Simulation summary

[bond-order (force field)] ZnCdTe2 in P3m1, #156, -2% uniaxial strain along [11-20]: mean atomic volume = 30.4 Å^3/atom
[SevenNet-0 (machine-learned potential)] ZrTe2 in Pa-3 (remark: doubtful: it includes the strain energy of another functional's geometry): energy relative to the 1T phase = 210.7 meV per atom
[MACE-MPA-0 (machine-learned potential)] MoZrTi2Si4 in C2/m, #12: lowest Γ-point phonon frequency excluding acoustic modes (imaginary reported as negative) = 57.78 cm-1
[GGA-PBE] AlHf4N3 in P63/mmc, #194: electronic DOS in a window of about ±0.4 eV centered on the Fermi energy = 0.216 states/eV per atom
[GGA-PBE] TaY2NO8 in Cm, #8: formation enthalpy = -2.13 eV atom⁻¹
[PBE+D3(BJ)] AgBiCl4 in C2/m: calculated smallest direct gap = 1.665 eV
[GGA-PBEsol] CoPd3Cu2Sn6 in P-3m1, -1% uniaxial strain along [0001] (remark: doubtful: the average over energy may be far from the value at the Fermi level itself, and can even change the other way): electronic DOS in a window of about ±0.4 eV centered on the Fermi energy = 0.502 states/eV per atom
[GGA-PBEsol] PtCoSi2 in Pm, #6, at 3 GPa: electronic DOS in a window of about ±0.4 eV centered on the Fermi energy = 0.250 states/eV per atom
[rSCAN] Nb4TaN5 in Cm, #8: electronic DOS in a window of about ±0.2 eV centered on the Fermi energy = 0.067 states/eV per atom
[EAM (force field)] NiCoFe2 in P3m1, #156: elastic constant C44 = 39.09 GPa, Hill-averaged Poisson ratio = 0.362, polycrystalline longitudinal sound velocity = 4.806 km s⁻¹, speed of sound (shear waves, polycrystal) = 2.233 km s⁻¹, ΘD (elastic) = 333.2 K
[GGA-PBEsol] GeSiN2O in P21, +2.4% biaxial strain in the (001) plane: distance from Ge to its farthest first-shell neighbor = 1.853 Å, strain component in the direction normal to (001) = -1.273 %
[vdW-DF] MoN (molybdenum mononitride) in P63mc, #186: mean atomic volume = 12.3 Å^3/atom
[MACE-MPA-0 (machine-learned potential)] NbVCSn in Pmm2, #25, at 10 GPa: mean atomic volume = 16.0 Å^3/atom
[GGA-PBEsol] Ga5As4Sb in Imm2, #44, +0.5% biaxial strain in the (010) plane: mean atomic volume = 24.0 Å^3/atom
[SCAN] ZrN (zirconium mononitride) in P63/mmc, #194, -1.5% biaxial strain in the (11-20) plane (remark: doubtful): Fermi-surface average of vF = 4.800 10⁵ m/s
[GGA-PBE] Sc2InN3 in P-3m1, -1.2% biaxial strain in the (0001) plane: E_strain = 5.201 meV per atom, average in-plane stress (tensile positive) = -5.522 GPa